Calculated properties

With vdW-DF-cx, we obtain for Ge4Se5O3 (P1) (remark: doubtful) a m_h* (harmonic average over directions) of 1.751 m_e. Calculations on a Si substitutional on Ga (SiGa) (site 3 of 7) in Ga7P4As2Sb (R3m) (1 out of 21) with HSE06 yield a calculated largest spacing between adjacent energy levels near the Fermi level of 0.446 eV and a calculated energy of the lowest unoccupied state relative to the highest occupied state of 0.000 eV. With MS2, we obtain for Ga2Al4AsP5 (P1) a ΔH_f of -0.6 eV atom⁻¹. Calculations on ZnCdS2 (P-4m2) with PBEsol yield a calculated largest spacing between adjacent energy levels near the Fermi level of 1.370 eV and a calculated energy of the lowest unoccupied state relative to the highest occupied state of 1.370 eV. With r2SCAN+rVV10, we obtain for an Ir substitutional on Pb (IrPb) in galena (lead sulfide) (Fm-3m) (x_Ir = 12.5%) a lattice parameter along the a axis of 5.831 angstrom, an avg. dopant–NN distance (6 neighbors) of 2.539 angstrom and a relative change in volume per atom of -5.689 %. Calculations on Zr6SiSb2 (P-62m) with r2SCAN yield a DOS within ~0.2 eV of E_F of 0.372 states/eV per atom. With PBEsol, we obtain for ULiN2 (001) (I41/amd) (5.5 Å slab) a mean nearest-neighbour distance of 2.162 angstrom, a vertical distance between the film's topmost and bottommost nuclei of 2.676 angstrom and a closest atom–atom distance of 2.162 angstrom. Calculations on the (11-20) surface of KHS (R3m) (7.4 Å film) with mBEEF yield an E_surf of 0.3 J m⁻². Calculations on Cu2Ga4P2SeS3 (C2) with PBEsol yield a ΔH_f of -0.5 eV atom⁻¹. With sX-LDA, we obtain for InHBr (C2/m) a calculated minimum direct band gap of 2.254 eV. Calculations on Cu3AsS4 (P-43m) with HSE06 yield a DOS within ~0.4 eV of E_F of 0.158 states/eV per atom. Calculations on CsF2 (001) (I4/mmm) (7.1 Å slab) with vdW-DF3-opt1 (remark: doubtful: it includes the strain energy of another functional's geometry) yield an E_surf of 0.4 J m⁻². Calculations on a neutral vacancy on the Hf sublattice (VHf) in ZrHf3N (Pm-3m) (35-site supercell) with r2SCAN yield a DOS within ~0.4 eV of E_F of 0.878 states/eV per atom. Calculations on Al3Cu2NiY3 (10-10) (P-62m) (6.0 Å slab) with PBEsol yield a workfunction of 2.9 eV. With HSE06, we obtain for In3Pt2La3 (10-10) (P-62m) (6.7 Å slab) (remark: doubtful: it includes the strain energy of another functional's geometry) an E_surf of 1.1 J m⁻². With r2SCAN, we obtain for VHf2C3 (001) (I4/mmm) (13.3 Å slab) a DOS within ~0.2 eV of E_F of 0.291 states/eV per atom.